First-principles data

Q: What does r2SCAN give for an Auᵢ center in hexagonal vanadium aluminum carbide (V₂AlC) in P6₃/mmc, No. 194?
A: The atomic magnetic moment of gold is 0 Bohr magnetons, the V_rel is 21.0 Å3, the shortest Au-Al interatomic distance is 2.24 Å and the shortest Au-V interatomic distance is 2.74 Å.